Task: estimate the r2SCAN result for TaPd2P2 (space group P-3m1) (on the lattice of ZrPd2P2).
Answer: DOS within ~0.2 eV of EF 0.495 states/eV per atom, Drude plasma energy ħω_p averaged over directions 4.761 eV, ħω_p,ab 4.606 eV, c-axis Drude plasma frequency 5.056 eV, ρ × λ (directional average) 12.43 10⁻¹⁶ Ω m² and basal-plane ρλ 13.05 10⁻¹⁶ Ω m²

Task: estimate the optB88-vdW result for SnCoMn₂ (space group F-43m, No. 216).
Answer: DOS within ~0.2 eV of EF 1.441 states/eV per atom, mean Fermi speed 1.996 10⁵ m/s, spin polarization near EF -59.45 % and largest atomic spin magnetic moment 3.134 Bohr magnetons

Task: estimate the HSE06 result for Al₂Ag₂La (space group I4/mmm, No. 139).
Answer: DOS within ~0.2 eV of EF 0.447 states/eV per atom

Q: What does LAK give for NiSrP (space group P-6m2, No. 187) (on the lattice of SrPtP)?
A: The DOS within ~0.2 eV of EF is 0.723 states/eV per atom, the mean Fermi speed is 3.539 10⁵ m/s and the spin polarization near EF is -58.75 %.

Q: What does PBEsol give for Y3IrZn2 (space group P4/mmm)?
A: The DOS within ~0.2 eV of EF is 0.686 states/eV per atom, the Drude plasma energy ħω_p averaged over directions is 4.136 eV, the ħω_p,ab is 4.553 eV, the c-axis Drude plasma frequency is 3.137 eV, the ρ × λ (directional average) is 14.22 10⁻¹⁶ Ω m² and the basal-plane ρλ is 12.10 10⁻¹⁶ Ω m².

Q: What does r2SCAN-L give for A15 Nb3Sn (space group Pm-3n) (+1.6% uniaxial strain along [001], other dimensions held)?
A: The DOS within ~0.2 eV of EF is 1.370 states/eV per atom.

Task: estimate the PBEsol result for PtPd₂V (space group P4/mmm, No. 123).
Answer: DOS within ~0.2 eV of EF 1.080 states/eV per atom, mean Fermi speed 2.326 10⁵ m/s, spin polarization near EF 84.18 %, VRH shear modulus G 106.6 GPa, VRH Young's modulus 277.6 GPa and C11 328.2 GPa

Q: What does PBEsol+SOC give for HfPd5 (space group Cmmm)?
A: The DOS within ~0.2 eV of EF is 0.459 states/eV per atom.

Q: What does r2SCAN+rVV10 give for Pt₃Au (space group Pmmm, No. 47)?
A: The DOS within ~0.2 eV of EF is 1.276 states/eV per atom and the mean Fermi speed is 3.394 10⁵ m/s.

Task: estimate the BEEF-vdW result for HgSnBi2 (space group I-42d).
Answer: DOS within ~0.2 eV of EF 0.178 states/eV per atom

Q: What does MS1 give for AgCsF₅ (space group C2/m, No. 12)?
A: The DOS within ~0.2 eV of EF is 0.074 states/eV per atom.

Task: estimate the HSE06 result for Ni₃Ba (space group R-3m, No. 166) (-2% uniaxial strain along [0001]).
Answer: DOS within ~0.2 eV of EF 0.552 states/eV per atom, mean Fermi speed 4.469 10⁵ m/s, strain-induced change in total energy 2.831 meV/atom and stress along the uniaxial loading direction (positive for tension) -2.440 GPa